Relaxed structures from a DFT study of interstitial Ag at the Zn core of the 30° Shockley partial in ZnS (F-43m)

They can include metastable forms and reference structures, such as a clean host or a free molecule. Learned potentials proposed many of the starting structures, and made any amorphous part.

The host after the guest has left (288 S and 288 Zn atoms), relaxed in r2SCAN:
576
Lattice="20.4859 -18.6917 0.9476 19.2474 18.6917 -1.1336 0 0 15.2456" pbc="T T T"
Zn 12.668 9.673 -0.458
Zn 25.903 9.768 -0.527
S 12.691 12.034 -0.459
S 25.897 12.075 -0.488
S 21.556 5.834 -0.362
Zn 17.108 6.578 -0.361
Zn 23.734 6.64 -0.422
S 17.101 8.921 -0.397
S 23.715 8.958 -0.442
Zn 19.302 9.708 -0.393
S 19.315 12.044 -0.375
Zn 14.911 12.794 -0.388
Zn 21.52 12.845 -0.404
Zn 21.613 3.508 -0.276
S 21.552 15.174 -0.339
Zn 17.181 15.933 -0.302
S 24.025 -0.403 -0.073
Zn 19.609 0.387 -0.087
Zn 26.151 0.441 -0.106
Zn 12.992 0.327 -0.018
S 22.008 -3.502 0.093
Zn 17.559 -2.726 0.093
Zn 24.199 -2.742 0.116
S 15.392 -3.516 0.168
S 28.75 -3.448 0.221
Zn 28.737 -5.836 0.31
S 13.266 -6.651 0.356
Zn 11.035 -2.727 0.39
Zn 30.989 -2.781 0.541
Zn 8.857 -5.834 0.554
S 8.84 -3.539 0.639
S 35.441 -3.549 0.627
Zn 4.518 -2.706 0.742
S 4.582 -0.374 0.849
S 31.177 -0.403 0.809
S 37.77 -0.415 0.758
Zn 35.605 0.38 0.803
Zn 2.422 0.41 0.914
Zn 9.138 0.307 0.963
S 35.745 2.709 0.983
Zn 4.835 3.515 1.094
Zn 31.469 3.602 1.115
S 9.326 2.676 1.221
S 31.447 5.895 1.183
Zn 29.252 0.627 1.322
S 29.254 2.872 1.348
Zn 7.122 6.589 1.255
S 11.562 5.76 1.417
Zn 27.022 6.692 1.356
S 27.013 8.992 1.368
Zn 24.813 12.871 1.429
Zn 11.574 3.37 1.466
S 24.855 5.858 1.48
Zn 13.765 6.542 1.496
Zn 20.432 6.608 1.542
S 13.777 8.903 1.455
S 20.414 8.939 1.512
Zn 15.984 9.679 1.506
Zn 22.608 9.739 1.47
S 16.008 12.027 1.518
S 22.611 12.063 1.495
Zn 18.219 12.814 1.534
S 16.121 2.707 1.61
S 22.738 2.718 1.639
Zn 18.302 3.486 1.636
Zn 24.886 3.545 1.558
S 18.243 5.822 1.551
S 18.261 15.153 1.598
Zn 20.477 15.96 1.577
S 20.735 -0.399 1.833
S 27.323 -0.387 1.829
Zn 16.314 0.374 1.821
Zn 22.896 0.395 1.816
S 14.17 -0.411 1.891
S 23.083 -15.944 2.026
S 18.689 -3.506 2.006
S 25.358 -3.49 2.041
Zn 20.869 -2.73 1.987
Zn 18.708 -15.174 2.059
S 18.763 -12.844 2.128
S 25.374 -12.829 2.118
Zn 20.972 -12.054 2.101
S 20.987 -9.717 2.121
Zn 23.193 -8.945 2.127
S 16.556 -6.617 2.148
S 23.186 -6.601 2.092
Zn 18.743 -5.833 2.09
Zn 25.39 -5.847 2.13
Zn 27.565 -2.756 2.089
Zn 14.261 -2.728 2.07
Zn 14.411 -12.039 2.212
S 14.392 -9.733 2.249
S 27.622 -9.737 2.194
Zn 16.585 -8.936 2.166
S 29.849 -6.614 2.233
Zn 29.838 -8.989 2.285
Zn 12.159 -5.866 2.269
S 12.125 -3.581 2.259
Zn 9.971 -8.93 2.392
S 9.955 -6.631 2.442
Zn 32.075 -5.89 2.389
S 32.111 -3.524 2.449
Zn 34.353 -2.776 2.535
S 5.58 -3.505 2.635
Zn 7.795 -2.692 2.565
S 7.835 -0.386 2.749
S 34.482 -0.427 2.697
Zn 32.352 0.424 2.737
Zn 38.879 0.391 2.672
S 1.315 -0.393 2.812
Zn 5.706 0.407 2.759
Zn 34.698 3.523 2.899
S 5.93 2.747 3.001
S 32.483 2.734 3.003
Zn 8.202 3.434 3.112
Zn 30.35 6.681 3.104
S 8.22 5.808 3.168
Zn 28.119 3.641 3.267
S 28.143 5.926 3.25
Zn 10.447 6.541 3.306
S 10.455 8.916 3.256
Zn 25.903 9.768 3.284
S 25.897 12.075 3.323
S 12.766 2.667 3.415
S 14.911 5.803 3.414
S 21.556 5.834 3.45
Zn 23.734 6.64 3.389
S 17.101 8.921 3.415
S 23.715 8.958 3.37
Zn 12.668 9.673 3.353
Zn 19.302 9.708 3.418
S 12.691 12.034 3.352
S 19.315 12.044 3.436
Zn 14.91 12.794 3.424
Zn 21.52 12.845 3.408
S 26.009 2.745 3.468
Zn 14.953 3.452 3.494
Zn 21.613 3.508 3.536
Zn 17.108 6.578 3.45
S 21.552 15.174 3.473
Zn 17.181 15.933 3.51
S 19.443 2.715 3.555
S 10.933 -0.538 3.697
S 17.448 -0.399 3.742
S 24.026 -0.402 3.738
Zn 19.609 0.387 3.724
Zn 26.154 0.44 3.707
Zn 12.992 0.327 3.794
Zn 21.998 -15.168 3.935
S 22.008 -3.501 3.904
Zn 17.559 -2.726 3.904
Zn 24.199 -2.741 3.927
S 19.779 -15.965 3.958
S 22.062 -12.829 4.004
Zn 17.683 -12.052 4.041
Zn 24.281 -12.058 4.023
S 24.303 -9.71 4.037
Zn 19.882 -8.942 4.027
S 19.863 -6.61 3.998
S 26.525 -6.595 4.047
Zn 22.058 -5.84 3.991
S 15.392 -3.516 3.98
S 28.75 -3.448 4.032
S 15.479 -12.85 4.107
S 17.683 -9.727 4.067
Zn 26.52 -8.959 4.091
Zn 15.44 -5.831 4.056
Zn 28.737 -5.836 4.121
Zn 13.289 -8.952 4.164
S 13.266 -6.651 4.167
Zn 11.035 -2.728 4.202
S 11.08 -9.711 4.284
Zn 8.857 -5.834 4.365
S 35.441 -3.549 4.439
Zn 30.989 -2.782 4.352
S 8.84 -3.539 4.45
Zn 4.518 -2.706 4.553
S 31.179 -0.404 4.622
S 37.77 -0.415 4.569
Zn 35.605 0.38 4.614
S 4.582 -0.374 4.66
Zn 2.422 0.41 4.726
Zn 9.138 0.307 4.775
S 35.745 2.709 4.795
Zn 4.835 3.515 4.906
Zn 31.469 3.602 4.925
S 9.326 2.676 5.033
S 31.447 5.895 4.994
Zn 29.255 0.627 5.125
Zn 7.122 6.589 5.066
S 29.255 2.871 5.161
S 11.562 5.76 5.228
Zn 27.022 6.692 5.167
S 27.013 8.992 5.179
Zn 24.813 12.871 5.24
Zn 11.574 3.37 5.278
S 24.855 5.858 5.292
Zn 13.765 6.542 5.308
S 13.777 8.903 5.266
S 20.414 8.939 5.323
Zn 15.984 9.679 5.317
Zn 22.608 9.739 5.281
S 16.008 12.027 5.33
S 22.611 12.063 5.306
Zn 18.219 12.814 5.346
S 16.121 2.707 5.421
Zn 18.302 3.486 5.448
Zn 24.886 3.545 5.369
S 18.243 5.822 5.363
Zn 20.432 6.608 5.353
S 18.261 15.153 5.409
Zn 20.477 15.96 5.388
S 22.738 2.718 5.45
S 20.735 -0.399 5.644
S 27.326 -0.386 5.642
Zn 16.314 0.374 5.632
Zn 22.895 0.395 5.627
S 14.17 -0.411 5.702
S 23.083 -15.944 5.837
S 18.689 -3.505 5.817
Zn 20.869 -2.73 5.798
Zn 18.708 -15.174 5.871
S 18.763 -12.844 5.939
S 25.374 -12.829 5.93
Zn 20.972 -12.054 5.913
S 20.987 -9.717 5.932
Zn 23.193 -8.945 5.939
S 23.186 -6.601 5.903
Zn 18.743 -5.833 5.902
Zn 25.391 -5.846 5.941
S 25.358 -3.49 5.852
Zn 27.566 -2.754 5.9
Zn 14.261 -2.728 5.882
Zn 14.412 -12.039 6.023
S 27.622 -9.737 6.006
Zn 16.585 -8.936 5.977
S 16.557 -6.617 5.959
S 29.849 -6.614 6.044
S 14.392 -9.733 6.06
Zn 29.838 -8.989 6.096
Zn 12.159 -5.866 6.08
S 12.126 -3.581 6.071
Zn 9.971 -8.93 6.203
Zn 32.075 -5.891 6.201
S 9.954 -6.63 6.253
S 32.111 -3.525 6.261
Zn 34.353 -2.777 6.347
S 5.58 -3.505 6.446
Zn 7.795 -2.692 6.377
S 34.482 -0.427 6.509
Zn 38.879 0.392 6.483
S 1.315 -0.393 6.623
S 7.834 -0.386 6.56
Zn 5.705 0.407 6.571
Zn 32.354 0.426 6.551
Zn 34.697 3.523 6.71
S 5.93 2.747 6.812
S 32.481 2.735 6.815
Zn 8.202 3.434 6.923
Zn 30.35 6.681 6.915
S 8.22 5.808 6.98
Zn 28.117 3.641 7.079
S 28.143 5.925 7.061
Zn 10.447 6.541 7.117
S 10.455 8.916 7.067
Zn 25.903 9.768 7.095
S 25.897 12.075 7.134
S 12.766 2.668 7.226
S 14.911 5.803 7.225
Zn 23.734 6.64 7.2
S 17.101 8.921 7.226
S 23.715 8.958 7.181
Zn 12.668 9.673 7.164
Zn 19.302 9.708 7.23
S 12.691 12.034 7.164
S 19.315 12.044 7.248
Zn 14.911 12.794 7.235
Zn 21.52 12.845 7.219
S 26.008 2.746 7.28
Zn 14.953 3.452 7.306
Zn 21.613 3.508 7.347
S 21.556 5.834 7.261
Zn 17.108 6.578 7.262
S 21.552 15.174 7.284
Zn 17.18 15.933 7.321
S 19.443 2.715 7.367
S 10.932 -0.538 7.507
S 24.026 -0.403 7.549
Zn 19.609 0.387 7.535
Zn 26.152 0.441 7.518
S 17.448 -0.399 7.553
Zn 12.992 0.327 7.605
Zn 21.998 -15.168 7.747
S 22.008 -3.501 7.716
Zn 17.559 -2.726 7.716
Zn 24.199 -2.742 7.739
S 19.779 -15.965 7.77
S 22.062 -12.829 7.815
Zn 24.281 -12.058 7.835
S 24.303 -9.71 7.848
Zn 19.882 -8.942 7.839
S 19.863 -6.61 7.81
Zn 22.058 -5.84 7.802
S 15.392 -3.516 7.791
S 28.75 -3.447 7.844
S 15.479 -12.85 7.918
Zn 17.683 -12.052 7.852
S 17.683 -9.727 7.878
Zn 26.52 -8.959 7.903
S 26.525 -6.595 7.859
Zn 15.44 -5.831 7.867
Zn 28.737 -5.836 7.933
Zn 13.289 -8.952 7.975
S 13.266 -6.651 7.979
Zn 11.035 -2.727 8.013
S 11.08 -9.711 8.095
Zn 8.857 -5.834 8.176
S 35.441 -3.549 8.25
Zn 30.99 -2.782 8.164
S 8.84 -3.539 8.262
Zn 4.518 -2.706 8.365
S 31.178 -0.403 8.433
S 37.77 -0.416 8.381
Zn 35.605 0.38 8.426
S 4.582 -0.374 8.472
Zn 2.422 0.41 8.537
Zn 9.138 0.307 8.585
S 35.745 2.709 8.606
Zn 4.835 3.515 8.717
Zn 31.469 3.604 8.738
S 9.326 2.676 8.844
S 31.447 5.896 8.806
Zn 29.254 0.627 8.94
Zn 7.122 6.589 8.877
S 29.254 2.871 8.972
S 11.562 5.76 9.04
Zn 27.022 6.692 8.979
S 27.013 8.992 8.991
Zn 11.574 3.37 9.089
S 24.855 5.858 9.103
Zn 13.765 6.542 9.119
S 13.777 8.903 9.078
S 20.414 8.939 9.134
Zn 15.984 9.679 9.129
Zn 22.608 9.739 9.092
S 16.008 12.027 9.141
S 22.611 12.063 9.118
Zn 24.813 12.871 9.051
S 16.121 2.707 9.233
Zn 24.886 3.545 9.181
S 18.243 5.822 9.174
Zn 20.432 6.608 9.164
Zn 18.219 12.814 9.157
S 18.261 15.153 9.221
Zn 20.477 15.96 9.199
S 22.738 2.718 9.261
Zn 18.302 3.486 9.259
Zn 16.314 0.374 9.444
Zn 22.895 0.395 9.438
S 14.17 -0.411 9.514
S 20.735 -0.399 9.455
S 27.325 -0.386 9.453
S 23.083 -15.944 9.649
S 18.689 -3.505 9.629
Zn 20.869 -2.73 9.609
Zn 18.708 -15.175 9.682
S 25.374 -12.829 9.741
Zn 20.972 -12.054 9.724
S 20.987 -9.717 9.743
S 23.186 -6.601 9.715
Zn 18.743 -5.833 9.713
S 25.358 -3.49 9.663
Zn 27.565 -2.756 9.712
Zn 14.261 -2.728 9.693
S 18.763 -12.844 9.751
Zn 14.412 -12.039 9.834
S 27.622 -9.737 9.817
Zn 16.585 -8.936 9.789
Zn 23.193 -8.945 9.75
S 16.557 -6.617 9.77
Zn 25.39 -5.847 9.753
S 14.392 -9.733 9.872
Zn 29.838 -8.989 9.907
S 29.849 -6.614 9.856
Zn 12.159 -5.866 9.892
S 12.126 -3.58 9.882
Zn 9.971 -8.93 10.015
Zn 32.075 -5.89 10.012
S 9.955 -6.63 10.065
S 32.111 -3.525 10.072
Zn 34.353 -2.777 10.158
Zn 7.795 -2.692 10.188
S 5.58 -3.505 10.257
S 34.482 -0.427 10.321
Zn 38.879 0.391 10.295
S 1.315 -0.393 10.435
S 7.835 -0.386 10.372
Zn 5.706 0.407 10.382
Zn 32.353 0.425 10.361
Zn 34.697 3.522 10.522
S 5.93 2.747 10.624
S 32.482 2.734 10.626
Zn 8.202 3.434 10.735
Zn 30.35 6.682 10.727
S 8.22 5.808 10.791
Zn 28.118 3.641 10.89
S 28.143 5.926 10.873
Zn 10.447 6.541 10.928
S 10.455 8.916 10.879
Zn 25.903 9.768 10.907
S 25.897 12.075 10.946
S 12.766 2.667 11.037
S 14.911 5.803 11.037
Zn 23.733 6.64 11.012
S 17.101 8.921 11.037
S 23.715 8.958 10.993
Zn 12.668 9.673 10.976
Zn 19.302 9.708 11.041
S 12.691 12.034 10.975
Zn 14.911 12.794 11.046
Zn 21.52 12.845 11.031
S 26.009 2.745 11.091
Zn 14.953 3.452 11.117
S 21.556 5.834 11.072
Zn 17.108 6.578 11.073
S 19.315 12.044 11.059
S 21.552 15.174 11.096
Zn 17.181 15.933 11.133
S 19.443 2.715 11.178
Zn 21.613 3.508 11.158
S 10.933 -0.538 11.32
Zn 19.609 0.387 11.347
Zn 26.152 0.44 11.33
S 17.448 -0.399 11.365
S 24.026 -0.403 11.361
Zn 12.992 0.327 11.417
S 22.008 -3.502 11.527
Zn 17.559 -2.726 11.527
Zn 24.198 -2.742 11.55
S 19.779 -15.965 11.581
Zn 21.998 -15.168 11.558
S 22.062 -12.829 11.627
Zn 24.281 -12.058 11.646
Zn 19.882 -8.942 11.65
S 19.863 -6.61 11.621
Zn 22.058 -5.84 11.614
S 15.392 -3.516 11.603
S 15.479 -12.851 11.73
Zn 17.683 -12.052 11.664
S 17.683 -9.727 11.69
S 24.303 -9.71 11.659
Zn 26.52 -8.959 11.714
S 26.525 -6.595 11.67
Zn 15.44 -5.831 11.679
Zn 28.737 -5.836 11.744
S 28.75 -3.447 11.655
Zn 13.289 -8.952 11.787
S 13.266 -6.651 11.79
Zn 11.035 -2.727 11.825
S 11.08 -9.711 11.907
Zn 8.857 -5.834 11.988
Zn 30.99 -2.782 11.975
S 8.84 -3.539 12.073
S 35.441 -3.549 12.062
Zn 4.518 -2.706 12.176
S 31.178 -0.403 12.244
S 37.77 -0.415 12.192
Zn 35.605 0.38 12.237
S 4.582 -0.374 12.283
Zn 2.422 0.41 12.348
Zn 9.138 0.307 12.398
S 35.745 2.709 12.418
Zn 4.835 3.515 12.528
Zn 31.469 3.603 12.548
S 31.447 5.896 12.617
S 9.326 2.676 12.656
Zn 7.122 6.589 12.689
Zn 29.254 0.627 12.752
S 29.254 2.871 12.783
Zn 27.022 6.692 12.79
S 27.013 8.992 12.802
Zn 11.574 3.37 12.901
S 11.562 5.76 12.851
S 24.855 5.858 12.914
Zn 13.765 6.542 12.931
S 13.777 8.903 12.889
S 20.414 8.939 12.946
Zn 15.984 9.679 12.94
Zn 22.608 9.739 12.904
S 22.611 12.063 12.929
Zn 24.813 12.871 12.863
S 16.121 2.707 13.044
Zn 24.886 3.545 12.992
S 18.243 5.822 12.986
Zn 20.432 6.608 12.976
S 16.008 12.027 12.952
Zn 18.219 12.814 12.968
S 18.261 15.153 13.032
Zn 20.477 15.96 13.011
S 22.738 2.718 13.073
Zn 18.302 3.486 13.07
Zn 22.895 0.395 13.25
S 14.17 -0.411 13.325
S 20.734 -0.399 13.267
S 27.325 -0.387 13.264
Zn 16.314 0.374 13.255
S 18.689 -3.506 13.44
Zn 20.869 -2.731 13.421
S 23.083 -15.944 13.46
Zn 18.708 -15.174 13.493
Zn 20.972 -12.054 13.536
S 23.186 -6.601 13.526
Zn 18.743 -5.833 13.524
S 25.358 -3.491 13.475
Zn 27.565 -2.756 13.523
Zn 14.261 -2.728 13.505
S 18.763 -12.844 13.562
S 25.374 -12.829 13.553
Zn 14.412 -12.039 13.646
S 20.987 -9.717 13.555
S 27.622 -9.738 13.629
Zn 16.585 -8.936 13.6
Zn 23.193 -8.945 13.561
S 16.556 -6.617 13.582
Zn 25.39 -5.847 13.564
S 14.392 -9.733 13.683
Zn 29.838 -8.989 13.719
S 29.849 -6.614 13.667
Zn 12.159 -5.866 13.703
S 12.126 -3.581 13.693
Zn 9.971 -8.93 13.826
Zn 32.075 -5.89 13.824
S 9.954 -6.63 13.876
S 32.111 -3.525 13.884
Zn 34.353 -2.777 13.97
Zn 7.795 -2.692 13.999
S 5.58 -3.505 14.069
S 34.481 -0.427 14.132
Zn 38.879 0.391 14.106
S 1.315 -0.393 14.246
S 7.834 -0.387 14.183
Zn 5.706 0.407 14.194
Zn 32.353 0.426 14.172
Zn 34.697 3.523 14.333
S 5.93 2.747 14.435
S 32.482 2.734 14.437
Zn 8.202 3.434 14.546
Zn 30.35 6.681 14.538
S 8.22 5.808 14.602
Zn 28.117 3.641 14.7
S 28.143 5.925 14.684
Zn 10.447 6.541 14.74
S 10.455 8.916 14.69
S 12.766 2.668 14.849
S 14.911 5.803 14.848
S 26.008 2.746 14.903
Zn 14.953 3.452 14.928
S 19.443 2.715 14.99
S 10.932 -0.538 15.13
S 17.448 -0.399 15.176
S 19.779 -15.965 15.392
Zn 21.998 -15.168 15.369
S 22.062 -12.829 15.438
S 19.863 -6.61 15.432
Zn 22.058 -5.84 15.425
S 15.479 -12.85 15.541
Zn 17.683 -12.052 15.475
Zn 24.281 -12.058 15.457
S 17.683 -9.727 15.501
S 24.303 -9.71 15.471
Zn 26.52 -8.959 15.526
Zn 19.882 -8.942 15.461
S 26.525 -6.595 15.481
Zn 15.44 -5.831 15.49
Zn 13.288 -8.952 15.598
S 11.08 -9.711 15.718
